First-principles data

the [Sn(C₂O₄)(OH)]⁻ anion in water (distorted trigonal pyramidal, singlet, ligand bound by 2 carboxyl O; ligand, in any protonation state: oxalate) was studied in B3LYP-D4/C-PCM with no outer waters, where its Sn–O(carboxyl) bond length equals 2.234 Å and its tin–hydroxide bond length equals 2.079 Å.